DFT results

ordered Ge2.5Si0.5N4 (Pm), -1% biaxial strain in the (100) plane | DFT-PBEsol | elastic strain energy 2.716 meV atom⁻¹ | average in-plane stress (tensile positive) -3.634 GPa